Calculated properties

With DD-r2SCAN, we obtain for Cl on O's site in Cu2O (space group Pn-3m) (net spin 1 μB at charge 0 and 0 μB at charge -1, in a metastable form at charge -1) (remark: it has rearranged away from the named sites; one charge is never the lowest (negative U)) a transition level ε(0/−) measured from the VBM of 1.44 eV and a transition level ε(0/−) measured down from the CBM of 0.70 eV.

With DFT-HSE06, we obtain for a cobalt-for-silicon substitution in silicon carbodiimide nitride (space group #41) (remark: less sure for a partly filled d or f shell; the host's gap may be too narrow; this method missed its lab check) a transition level ε(+/0) measured from the VBM of 0.18 eV, a transition level ε(+/0) measured down from the CBM of 5.60 eV, a transition level ε(0/−) measured from the VBM of 0.93 eV, a transition level ε(0/−) measured down from the CBM of 4.85 eV, a transition level ε(−/2−) measured from the VBM of 2.79 eV and a transition level ε(−/2−) measured down from the CBM of 2.99 eV.

With r2SCAN+rVV10 with spin–orbit coupling, we obtain for Cl adatom, Se side, on free-standing monolayer Janus 2H-WSSe (remark: such values missed their lab check) a transition level ε(0/−) measured from the VBM of 0.38 eV, a transition level ε(0/−) measured down from the CBM of 1.20 eV and an ε(0/-1) vs. vacuum of -5.04 eV.

Calculations on amorphous Si2N2O with one added Pt atom (ensemble mean over amorphous models, lowest-energy site in each) with r2SCAN+rVV10 on r2SCAN geometries (remark: not checked against measurements; a learned potential made the glass; the guest binds to a flaw of the glass in some cells) yield a transition level ε(+/0) measured from the VBM of 0.26 eV and a transition level ε(0/−) measured from the VBM of 2.64 eV.

Calculations on a titanium-for-zirconium substitution paired with fluorine in an interstitial position in baddeleyite (zirconia) (minimum-energy configuration at every charge state) with DFT-r2SCAN (remark: not checked against measurements) yield a transition level ε(−/2−) measured from the VBM of 3.47 eV, a pressure coefficient of ε(-1/-2) − E_V of 22 meV/GPa and a pressure coefficient of the energy separation from the (-1/-2) level up to the CBM of -22 meV/GPa.

Calculations on Cd on Ga's site next to Zn on Ga's site in wurtzite GaN (space group P63mc) (net spin 2 μB at charge 0 and 1 μB at charge -1) with DD-r2SCAN yield a transition level ε(0/−) measured from the VBM of 0.59 eV and a transition level ε(0/−) measured down from the CBM of 3.10 eV.

With DFT-HSE06, we obtain for a substitutional gold dopant paired with a substitutional nitrogen dopant in silicon-I (minimum-energy configuration at every charge state) (remark: the spin is unsure) a transition level ε(0/−) measured from the VBM of 0.74 eV, a pressure coefficient of ε(0/-1) − E_V of 0 meV/GPa and a pressure coefficient of the energy separation from the (0/-1) level up to the CBM of -18 meV/GPa.

With DD-r2SCAN, we obtain for C on Si's site next to a vacancy of O in alpha-quartz SiO2 (space group P3221) (net spin 0 μB at charge 0 and 1 μB at charge -1, in a metastable form at charge -1) a transition level ε(0/−) measured from the VBM of 9.04 eV and a transition level ε(0/−) measured down from the CBM of 1.54 eV.